Simulation summary

* GeSiO4 (C2221), (110) facet, 10.2 Å thick film: DFT-LDA EA 4.99 eV
* Ge4SSe3 (Pmc21), sheet, 2 layers: HSE06@PBE calculated minimum direct band gap 1.592 eV
* SnTiZr2N4Cl4 (Fmm2), atomically thin sheet, 2-layer slab: r2SCAN+D3(BJ) energy of cleavage 0.25 J m⁻²
* Mo2SSe3 (P2/m), sheet, 1 layer: vdW-DF-cx (remark: doubtful: it includes the strain energy of another functional's geometry) formation energy per atom -0.71 eV/atom
* TiSi, (010) film, about 9 Å thick: GGA-PBE DOS within ~0.2 eV of EF 0.599 states/eV per atom
* GeSi5N8 (R-3m), neutral N vacancy (next to 4 Si), 28-atom cell: PBEsol+D3(BJ) calculated largest gap near EF 1.240 eV, calculated energy separation between the highest filled and lowest empty states 0.000 eV
* InScN2 (P4/mmm), (110) facet, 6.8 Å thick film: HSE06 hybrid DFT calculated band gap 0.56 eV
* MoTi, (010)-cut slab, thickness ≈ 12 Å, indexed as {110} in the underlying cubic cell, Al substituted for the outermost Ti: GGA-PBE avg. NN distance rNN 2.655 angstrom, vertical height h between the lowest and highest atoms 9.533 angstrom, substituent–host nearest-neighbor distance in the film 2.702 angstrom
* magnesium telluride, (10-10)-cut slab, approx. thickness 7 Å, S instead of the outermost Te: HSE06 hybrid DFT calculated minimum direct band gap 2.203 eV
* body-centered cubic niobium metal, (110) facet, 6.9 Å thick film: GGA-PBE DOS within ~0.2 eV of EF 1.264 states/eV per atom
* SnTiSe4 (C2/m): DFT-LDA DOS within ~0.2 eV of EF 0.369 states/eV per atom
* CaGeN2 (I-42d), (110) facet, 3.8 Å thick film: GGA-PBEsol surface energy γ 1.41 J m⁻²
* Sn3NiO4, atomically thin sheet: GGA-PBE (remark: doubtful) IP 4.81 eV
* InGaAlSb3 (P3m1), (11-20) surface, 9.0 Å film: DFT-LDA (remark: doubtful: it includes the strain energy of another functional's geometry) surface energy γ 0.60 J m⁻²
* Na3PSe4 (P-421c), (100) surface, 11.1 Å film: MS2 EA 3.69 eV
* Al6Cu2NiCo (P3m1), neutral vacant aluminum site (Va_Al) (next to 3 Cu and 3 Ni), periodic cell with 30 atoms: r2SCAN meta-GGA DOS within ~0.4 eV of EF 0.282 states/eV per atom
* BiGaBa6O2 (P4/mmm): r2SCAN+rVV10 V/N 31.7 Å³/atom
* BiSbSe3 (C2/m), sheet, 2 layers: HSE06 hybrid DFT calculated band gap 0.92 eV
* W4TeS3Se4 (Pm): r2SCAN+rVV10 V/N 20.5 Å³/atom
* Cu2Pt2TeS3 (I4/mmm): r2SCAN meta-GGA (remark: doubtful: the cell and its end members may not have kept one structure) formation energy referenced to the P4/mmm phases of PtCuTe2 and PtCuS2 71.57 meV per atom
* PdPtTe4 (P21/c), (001) facet, 6.6 Å thick film: GGA-PBE EA 4.08 eV
* Al2PSb (R3m), (11-20) facet, 10.3 Å thick film: HSE06 hybrid DFT IP 5.36 eV
* TiNbGe2 (Cmmm), (010) facet, 9.5 Å thick film: GGA-PBE avg. NN distance rNN 2.633 angstrom, slab thickness between the outermost nuclei 7.159 angstrom, minimum nearest-neighbour distance 2.616 angstrom
* Sr2HfTiO6 (I4/m): GGA-PBEsol static dielectric constant 57.2; vs measured: SrHf0.5Ti0.5O3 (alloy): static permittivity 62.8 (epitaxial film, grown at 750 °C)